First-principles data

La2Rh4Zn5In (Cmmm) by HSEsol (remark: doubtful: the cell and its end members may not have kept one structure) → mixing enthalpy with respect to P6/mmm LaRh2Zn3 and P6/mmm LaRh2In3 3.670 meV/atom
La2Rh4ZnIn5 (Cmmm) by r2SCAN meta-GGA (remark: doubtful: the cell and its end members may not have kept one structure) → mixing enthalpy with respect to P6/mmm LaRh2Zn3 and P6/mmm LaRh2In3 3.002 meV/atom